First-principles data

- Cd11Zn4AlPTe15 (space group Cm): HSEsol calculated band gap 1.65 eV
- Ga8Mg3As10 (space group #156): r²SCAN calculated band gap 0.57 eV
- RbCsS4 (space group #122): HSE calculated band gap 2.88 eV
- KCsSi2 (space group #142): HSE calculated band gap 1.83 eV
- TiFeTe (space group #216): r²SCAN calculated band gap 1.28 eV
- Zn7Mg4O11 (space group #166): HSE calculated band gap 3.83 eV
- Al8Hg6PbTe20 (space group #5): HSE calculated band gap 1.41 eV
- Ge4TeSe3 (space group #160): G0W0 with spin-orbit coupling calculated band gap 0.31 eV